[PET-OMAD-S (machine-learned potential)] Ti4Nb3 (R-3m) (remark: doubtful: it relaxed to a cell whose proportions differ from the given one's by over 8%): ΔHf = 0.06 eV atom⁻¹
[HSE06+D3(BJ)] In3GaSe3S (R3m): electron band mass = 0.13 m0
[HISS] Zn4CuSi (P4/mmm): calculated bandgap = 0.00 eV
[PET-MAD-S 1.6 (machine-learned potential)] TiPtZn intermetallic (#129): compression modulus = 126 GPa
[rigid-ion Morse (force field)] zinc metasilicate (ZnSiO3) (#221): lowest Γ-point phonon frequency excluding acoustic modes (imaginary reported as negative) = -129.8 cm⁻¹
[HSE06 hybrid DFT] InGa2AlAs4 (P3m1): lowest Γ-point phonon frequency excluding acoustic modes (imaginary reported as negative) = 43.91 cm⁻¹
[SevenNet-0 (machine-learned potential)] cadmium zinc oxide Cd2ZnO3 (#9): ΔHf = -1.17 eV atom⁻¹
[HSE06 hybrid DFT] gallium niobate (GaNbO4) (#30): calculated smallest direct gap = 4.808 eV